| crystal | symmetry | method | result |
|---|---|---|---|
| YRh2Sb | P21/m | r2SCAN meta-GGA | interband contribution to ε2 at 3 eV 12; interband contribution to ε2 at 5 eV 9.2 |
| tetragonal La2MgPt3Zn4 intermetallic | P-4m2 | r2SCAN meta-GGA | interband contribution to ε2 at 3 eV 11; interband contribution to ε2 at 5 eV 5.4 |
| orthorhombic Rh5PtZn6 intermetallic | Cmmm | r2SCAN meta-GGA | interband contribution to ε2 at 3 eV 11; interband contribution to ε2 at 5 eV 4.7 |
| NbW6Mo5 | Immm | r2SCAN meta-GGA | interband contribution to ε2 at 0.5 eV 47; interband contribution to ε2 at 0.75 eV 29; interband contribution to ε2 at 1 eV 26; interband contribution to ε2 at 1.25 eV 25; interband contribution to ε2 at 1.5 eV 29; interband contribution to ε2 at 2 eV 25 |